With r²SCAN, we obtain for Cu4 Ir1 Zr5 (P4/mmm) a magnetic moment per atom of 0.00 μ_B/atom.

Calculations on Zr6TiNb (I4/mmm) with r²SCAN yield a magnetic moment per atom of 0.00 μ_B/atom.

Calculations on La12Co5Ni (C2/m) with r2SCAN+rVV10 yield a magnetic moment per atom of 0.07 μ_B/atom.

With r2SCAN+U, we obtain for Fe2 Na1 O12 P3 Zn1 (P212121) a magnetic moment per atom of 0.00 μ_B/atom.